Simulation summary

Formula  Symmetry  Functional  Mass that the first step gives off as I [%]
NiSe2I2Br4  P-1  r²SCAN+rVV10  32.1
BaSrI3  Cmc2_1  r²SCAN+rVV10  21.0